- Sc4AsTe4 (I4/m): r²SCAN electronic density of states near the Fermi level (within about 0.2 eV) 0.412 states/eV per atom
- Mn₂CuCoSe₄ (P4̄2m): mBEEF electronic density of states near the Fermi level (within about 0.2 eV) 0.940 states/eV per atom, spin polarisation near the Fermi level -19.81 %, max. atomic spin moment m_s 3.964 μ_B